Simulation summary

bare copper(111), HfI4 adsorbed on a full inhibitor layer of butylphosphonic acid (bound by BuPO3H2 → PC4H10O3* + ½ H2; 5.4 per nm²), 1.48 nm² surface unit cell, gas-phase pressure of 10 Pa by transition-state theory on rev-vdW-DF2//r2SCAN+rVV10 (remark: not checked against measurements; with estimated vibrations) => log10 of the equilibrium fractional coverage by the intact molecule, ignoring reactions (250 °C) -11.7
OH-terminated amorphous HfO2 (6.7 OH nm⁻²), reaction Hf(NEtMe)4 → HfC12H32N4(H)* (in which the surface's O-H bond parts, with what it took from the surface in brackets; Hf(NEtMe)4 = tetrakis(ethylmethylamido)hafnium) at a full inhibitor layer of ethanol (bound by EtOH + OH* → C2H5O* + H2O; 5.9 per nm²), less one molecule per cell,, 1.19 nm² surface unit cell, gas-phase pressure of 10 Pa by transition-state theory on ωB97M-V//r2SCAN+rVV10 (remark: not checked against measurements; an unconfirmed saddle; crowded by its periodic images; one patch of a glass that a learned potential made; with estimated vibrations) => Arrhenius activation energy of the reaction from the adsorbed state (250 °C) 0.75 eV, log10 of the rate constant of the reaction from the adsorbed state in s⁻¹ (250 °C) 4.7, log10 of the forward rate per site in s⁻¹, ignoring the reverse reaction (250 °C) -1.8
bare tungsten(110), tetraisopropoxohafnium adsorbed on a full inhibitor layer of aniline (bound by aniline → C6H6N* + ½ H2; 2.7 per nm²), 1.48 nm² periodic slab model by transition-state theory on optB88-vdW//r2SCAN+rVV10 (remark: not checked against measurements; with estimated vibrations) => Arrhenius activation energy of molecular desorption (250 °C) 1.51 eV, log10 of the rate constant of molecular desorption in s⁻¹ (150 °C) 1.9, log10 of the rate constant of molecular desorption in s⁻¹ (250 °C) 5.3, log10 of the rate constant of molecular desorption in s⁻¹ (350 °C) 7.6
model Ru native oxide: disordered RuO2 overlayer on Ru(0001), 3.8 OH per nm², reaction Ru(EtCp)2 → C14H17Ru* + H* (by C-H scission, and then H2O leaves to the gas; Ru(EtCp)2 = bis(ethylcyclopentadienyl)ruthenium) at a full inhibitor layer of pyridine (bound by pyridine → pyridine*; 1.9 per nm²), less one molecule per cell,, 1.57 nm² surface unit cell, gas-phase pressure of 10 Pa by transition-state theory on optB88-vdW//r2SCAN+rVV10 (remark: not checked against measurements; a higher saddle may lie on the way; an unconfirmed saddle; its electronic state is in doubt; one patch of a glass that a learned potential made; with estimated vibrations) => Arrhenius activation energy of the reaction from the adsorbed state (250 °C) 1.49 eV, log10 of the rate constant of the reaction from the adsorbed state in s⁻¹ (250 °C) -0.8, log10 of the reverse rate constant in s⁻¹ (250 °C) 8.3, log10 of the reaction probability per collision (250 °C) -6.2
hydroxylated hexagonal La2O3(0001), with 10.0 OH per nm², (cyclopentadienyl)tris(dimethylamido)hafnium adsorbed, 1.20 nm² cell by transition-state theory on r2SCAN+rVV10 (remark: not checked against measurements; includes a rearrangement of the surface; the slab has a lower form; the surface has many forms, and lower ones may exist) => Arrhenius activation energy of molecular desorption (250 °C) 1.31 eV, log10 of the prefactor of molecular desorption in s⁻¹ (250 °C) 23.0, log10 of the rate constant of molecular desorption in s⁻¹ (150 °C) 7.4, log10 of the rate constant of molecular desorption in s⁻¹ (250 °C) 10.4, log10 of the rate constant of molecular desorption in s⁻¹ (350 °C) 12.4
bare Ru(0001), reaction [C5H6O2]H* + Hf(NEtMe)4 → [C5H6O2]Hf(NEtMe)3* + HNEtMe (Hf(NEtMe)4 = tetrakis(ethylmethylamido)hafnium) at a full inhibitor layer of acetylacetone (enol) (bound by Hacac → C5H7O2* + ½ H2; 2.5 per nm²), 1.57 nm² cell, gas at 10 Pa by transition-state theory on optB88-vdW//r2SCAN+rVV10 (remark: not checked against measurements; with estimated vibrations) => log10 of the rate constant of desorption of the gaseous product in s⁻¹ (250 °C) 11.2
hydrogen-passivated Si0.5Ge0.5(100)-(2×1) surface with a single H on every dimer atom, reaction Si-H* + RuO4 → Si-(RuO4·H)*, 1.22 nm² surface unit cell, gas-phase pressure of 10 Pa by transition-state theory on rev-vdW-DF2//r2SCAN+rVV10 (remark: this method missed its lab check on sticking probabilities; a lower, reacted state exists; one random arrangement of the alloy) => Arrhenius activation energy of the reaction from the adsorbed state (250 °C) 0.03 eV, log10 of the rate constant of the reaction from the adsorbed state in s⁻¹ (250 °C) 12.2, log10 of the reverse rate constant in s⁻¹ (250 °C) -6.9, log10 of the reaction probability per collision (250 °C) -0.3
hydroxylated rutile SnO2(110), with 4.7 terminal OH and 4.7 bridging OH per nm², reaction O-H* + MoCl5 → O-MoCl4* + HCl at a full inhibitor layer of (dimethylamino)trimethylsilane (bound by SiMe3(NMe2) + H* → SiC3H9* + C2H7N; 2.3 per nm²), 1.29 nm² periodic slab model by optB88-vdW//r2SCAN+rVV10 (remark: not checked against measurements; sensitive to the slab's thickness) => reaction energy (from the separated reactants to the separated products) 1.39 eV
amorphous WO3 with 4.1 OH per nm² (a model of tungsten's native oxide), carrying the product of O-H* + Ru(tmm)(CO)3 → O-Ru(CO)3(tmm·H)*, reaction Ru(CO)3(tmm·H)* + H2 → Ru(CO)2(tmm·H)(H2)* + CO, 1.46 nm² periodic slab model by r2SCAN+rVV10 (remark: one patch of a glass that a learned potential made) => length of the new Ru-H bond in the product 2.01 Å
bare cobalt(0001), MoCl5 adsorbed on a full inhibitor layer of butylphosphonic acid (bound by BuPO3H2 → PC4H10O3* + ½ H2; 5.4 per nm²), 1.47 nm² periodic slab model by rev-vdW-DF2//r2SCAN+rVV10 (remark: not checked against measurements; the adsorbed precursor is ionized, so this holds only at about one per cell) => molecular adsorption energy (negative if bound) -0.80 eV
native cobalt oxide, modelled as wurtzite CoO(0001) with 5.7 bridging OH/nm², reaction O-H* + Ru(tmm)(CO)3 → O-Ru(CO)3(tmm·H)* (Ru(tmm)(CO)3 = tricarbonyl(trimethylenemethane)ruthenium) at a full inhibitor layer of (dimethylamino)trimethylsilane (bound by SiMe3(NMe2) + H* → SiC3H9* + C2H7N; 2.8 per nm²), less one molecule per cell,, 1.40 nm² surface unit cell, gas-phase pressure of 10 Pa by transition-state theory on HSE06-D3(BJ)//r2SCAN+rVV10 (remark: not checked against measurements; with estimated vibrations) => log10 of the rate constant of the reaction from the adsorbed state in s⁻¹ (250 °C) -2.6
bare TiN(100), reaction C2H5S* → C2H5* + S* at a full inhibitor layer of diethyl sulfide (bound by Et2S → C2H5S* + C2H5*; 2.2 per nm²), 1.78 nm² cell by rev-vdW-DF2//r2SCAN+rVV10 (remark: r2SCAN+rVV10 missed its lab check on layers' densities and losses; the products may lie far above their lowest places; the reference surface relaxed to a lower form) => reaction energy (to the adsorbed products) 0.79 eV
β-Si3N4(0001) with 6.0 OH and 6.0 NH per nm², carrying the product of O-H* + RuCp2 → O-Ru(C5H5)* + CpH, reaction Ru(C5H5)* + H2 → RuH(C5H5)* + H* (with that H on an atom that held the fragment), 1.50 nm² periodic slab model by ωB97M-V//r2SCAN+rVV10 (remark: not checked against measurements; a higher saddle may lie on the way; an unconfirmed saddle; the slab has a lower form) => activation barrier (from the adsorbed state) 1.00 eV, transition-state energy (relative to the separated reactants) 0.43 eV
bare Pnma-NiSi(010) (b < a, c), reaction Hf(NEtMe)4 → C12H31HfN4* + H* (by C-H scission; Hf(NEtMe)4 = tetrakis(ethylmethylamido)hafnium), 2.26 nm² surface unit cell, gas-phase pressure of 10 Pa by transition-state theory on optB88-vdW//r2SCAN+rVV10 (remark: r2SCAN+rVV10 missed its lab check on sticking probabilities; the slab has a lower form; with estimated vibrations) => Arrhenius activation energy of the reaction from the adsorbed state (250 °C) 1.06 eV, log10 of the rate constant of the reaction from the adsorbed state in s⁻¹ (250 °C) 3.0, log10 of the reverse rate constant in s⁻¹ (250 °C) 9.0, log10 of the reaction probability per collision (250 °C) -0.1
Si(100)-(2×1), with one H on each dimer atom, carrying the product of Si-H* + MoCp2H2 → Si-MoH2(C5H5)* + CpH, reaction MoH2(C5H5)* + H2 → MoH3* + CpH, 1.18 nm² periodic slab model by rev-vdW-DF2//r2SCAN+rVV10 (remark: not checked against measurements; a barrierless path may exist; a higher saddle may lie on the way; the precursor's own reaction is doubtful; the saddle covers only part of the step) => activation barrier (from the adsorbed state) 1.39 eV, transition-state energy (relative to the separated reactants) 1.34 eV
hydroxylated wz-ZnO(0001) slab with a bridging OH surface density of 5.6 nm⁻², reaction [C6H5N]H* + MoCl5 → [C6H5N]MoCl4* + HCl at a full inhibitor layer of aniline (bound by aniline + OH* → C6H6N* + H2O; 4.9 per nm²), 1.44 nm² surface unit cell, gas-phase pressure of 10 Pa by transition-state theory on rev-vdW-DF2//r2SCAN+rVV10 (remark: not checked against measurements; from a constrained structure, not a true saddle; the adsorbed precursor is ionized, so this holds only at about one per cell; the polar slab has an unscreened field; with estimated vibrations) => Arrhenius activation energy of the reaction from the adsorbed state (400 °C) 4.41 eV, log10 of the rate constant of the reaction from the adsorbed state in s⁻¹ (400 °C) -21.0
amorphous SiO2 with 4.1 OH per nm², reaction O-[C10H23Si]* + HfCl4 → O-HfCl3* + [C10H23Si]Cl at a full inhibitor layer of (dimethylamino)dimethyl(octyl)silane (bound by SiMe2(nOct)(NMe2) + H* → SiC10H23* + C2H7N; 2.8 per nm²), less one molecule per cell,, 1.45 nm² cell by r2SCAN+rVV10 (remark: an unconfirmed saddle; one patch of a glass that a learned potential made; the reference layer relaxed to a lower form; the slab has a lower form) => reacting Si-Cl distance at the transition state 2.66 Å, reacting Hf-O distance at the transition state 2.12 Å, reacting Si-O distance at the transition state 2.28 Å, reacting Hf-Cl distance at the transition state 2.47 Å
amorphous MoO3 with 4.1 OH/nm² (model of the native oxide on Mo), reaction [C4H10O3P]* + Ru(tmm)(CO)3 → [C4H10O3P]Ru(tmm)(CO)2* + CO (Ru(tmm)(CO)3 = tricarbonyl(trimethylenemethane)ruthenium) at a full inhibitor layer of butylphosphonic acid (bound by BuPO3H2 + OH* → PC4H10O3* + H2O; 3.4 per nm²), 1.46 nm² periodic slab model by optB88-vdW//r2SCAN+rVV10 (remark: not checked against measurements; one patch of a glass that a learned potential made) => reaction energy (from the separated reactants to the adsorbed products) 0.74 eV, reaction energy (from the separated reactants to the separated products) 0.93 eV
OH-terminated amorphous Al2O3 (7.2 OH nm⁻²), reaction O-H* + WOCl4 → O-WOCl3* + HCl at a full inhibitor layer of aniline (bound by aniline + OH* → C6H6N* + H2O; 4.5 per nm²), less one molecule per cell,, 1.11 nm² surface unit cell, gas-phase pressure of 10 Pa by transition-state theory on HSE06-D3(BJ)//r2SCAN+rVV10 (remark: not checked against measurements; from a constrained structure, not a true saddle; its electronic state is in doubt; one patch of a glass that a learned potential made; the slab has a lower form; the true top may be higher; with estimated vibrations) => log10 of the rate constant of the reaction from the adsorbed state in s⁻¹ (400 °C) -1.9
bare Ru(10-10) versus amorphous Si3N4 with 4.3 NH2 and 4.3 NH per nm², initial uptake of MoF6 with no inhibitor, precursor at 10 Pa by transition-state theory on r2SCAN+rVV10 (no better than guessing on published processes) (remark: this method missed its lab check on sticking probabilities; first steps on ideal surfaces, not a film's selectivity; one patch of a glass that a learned potential made; the slab has a lower form; this approach missed its lab check on selectivity; uptake on Ru(10-10) may be too high) => log10 of the uptake rate on Ru(10-10) over that on Si3N4 (250 °C) 0.2, log10 of the uptake rate on Ru(10-10) over that on Si3N4 (400 °C) 1.0, log10 of the uptake rate on Ru(10-10) over that on Si3N4 (550 °C) 1.7
bare platinum(111), reaction C4H7O* → C4H6O + H* at a full inhibitor layer of butanal (bound by butanal → C4H7O* + ½ H2; 5.4 per nm²), 1.67 nm² periodic slab model by r2SCAN+rVV10 (remark: this method missed its lab check on layers' densities and losses; the reference surface relaxed to a lower form) => activation barrier 1.03 eV, reaction energy (to the adsorbed products) 0.29 eV
amorphous TiO2 surface with 4.1 OH per nm², after ligand-exchange chemisorption O-H* + Ru(dmpd)2 → O-Ru(dmpd)* + Hdmpd, reaction Ru(dmpd)* + H2 → RuH(dmpd)* + H* (with that H on an atom that held the fragment), 1.46 nm² surface unit cell, gas-phase pressure of 10 Pa by transition-state theory on optB88-vdW//r2SCAN+rVV10 (remark: not checked against measurements; one patch of a glass that a learned potential made; the precursor's own reaction is doubtful; the product can fall back, so it assumes a further step that takes 1 s) => log10 of the net rate per site in s⁻¹, ignoring competing reactions (150 °C) -6.0, log10 of the net rate per site in s⁻¹, ignoring competing reactions (250 °C) -6.9, log10 of the net rate per site in s⁻¹, ignoring competing reactions (350 °C) -7.5, log10 of the net rate per site in s⁻¹, ignoring competing reactions (450 °C) -7.9
Si(110), with one H on each top Si atom versus amorphous HfO2 with 6.7 OH per nm², initial uptake of MoO2Cl2 with no inhibitor, precursor at 10 Pa by transition-state theory on rev-vdW-DF2//r2SCAN+rVV10 (no better than guessing on published processes) (remark: this method missed its lab check on sticking probabilities; first steps on ideal surfaces, not a film's selectivity; one patch of a glass that a learned potential made; the limits are for a further step that takes 1 s or no time; this approach missed its lab check on selectivity) => lower limit of log10 of the uptake rate on H-terminated Si(110) over that on HfO2 (250 °C) -13.8, lower limit of log10 of the uptake rate on H-terminated Si(110) over that on HfO2 (400 °C) -14.2, lower limit of log10 of the uptake rate on H-terminated Si(110) over that on HfO2 (550 °C) -11.9, upper limit of log10 of the uptake rate on H-terminated Si(110) over that on HfO2 (550 °C) -7.5
bare cubic-phase TaN(100) with a distortion, reaction SiMe2(NMe2)2 → C6H17N2Si* + H* (by C-H scission, with the H going to the surface's N; SiMe2(NMe2)2 = bis(dimethylamino)dimethylsilane), 1.54 nm² surface unit cell, gas-phase pressure of 10 Pa by transition-state theory on r2SCAN+rVV10 (remark: this method missed its lab check on sticking probabilities; a structure isn't fully relaxed; the ideal slab's distortion is peculiar to this cell; with estimated vibrations) => log10 of the prefactor of the reaction from the adsorbed state in s⁻¹ (250 °C) 13.3, log10 of the rate constant of the reaction from the adsorbed state in s⁻¹ (250 °C) 5.7